First-principles data

Q: What does DFT (r2SCAN) give for the Ag-doped Σ9 (221)[1$\bar{1}$0] symmetric tilt grain boundary in bcc Mo (substituting for Mo, 3.36 solute atoms per nm²)?
A: The shortest Ag-Mo distance is 2.60 Å, the Bader charge of the Ag solute is -0.77 e and the expansion normal to the boundary, relative to the clean one is 0.04 Å.